Computed values

Calculations on amorphous Fe76Co14P10 with DFT (r2SCAN) (remark: a learned potential made the glass) yield a density of 7.516 g/cm³, a mean coordination of 12.5, a mean bond length of 2.574 Å and a formation energy of -0.0135 eV/atom.